DFT results

Calculations on SnPb3Se2Te2 (Fmm2, No. 42) with B3LYP yield a mixing enthalpy with respect to Pmm2 Pb2SeTe and Pmm2 Sn2SeTe of -2.280 meV atom⁻¹.